First-principles data

Mg4ZnO5 (31-2) (C2/m), Mg4ZnO5-terminated, with Mg4ZnO5 beneath, from the bulk band edges by r²SCAN -> electron affinity 0.9 eV
BaB2S4 (R-3c), (0001) surface, ending in Ba over 3 S, from the bulk band edges by r2SCAN+rVV10 -> electron affinity 4.0 eV
MgZn3Se4 (110) (I-42m), MgZnSe2-terminated, with Zn2Se2 beneath, from the bulk band edges by HSE06 -> electron affinity 3.6 eV
Cd2BeO3 (110) (Cmc21), CdBeO-terminated, with O beneath, from the bulk band edges by r²SCAN -> electron affinity 4.6 eV